| formula | space group | functional | result |
|---|---|---|---|
| Tl3Pb2NpSe6 (thallium lead neptunium selenide) | C2/m, #12 | r2SCAN+rVV10 | volume 30 Å3/atom |
| ZnGa2Te4 | P-42m | r2SCAN shifted to the HSE06 gap + SOC | long-wavelength limit of the optical refractive index n∞ 3.02; high-frequency dielectric constant 9.09; refractive index at a wavelength of 589 nm 3.51; birefringence in the long-wavelength limit 0.041; refractive-index anisotropy at 589 nm 0.058; threshold energy for direct absorption of 1 per micrometer 1.36 eV |